DFT results

HSE06 with spin–orbit coupling predicts that hole carriers in BaNb2V2O11 in R-3m has a Seebeck coefficient S at T = 300 K and doping concentration 1e+18 cm⁻³ of 604 μV K⁻¹, a Seebeck coefficient S at T = 300 K and doping concentration 1e+19 cm⁻³ of 406 μV K⁻¹, a Seebeck coefficient S at T = 300 K and doping concentration 1e+20 cm⁻³ of 210 μV K⁻¹ and a Seebeck coefficient S at T = 300 K and doping concentration 1e+21 cm⁻³ of 98 μV K⁻¹.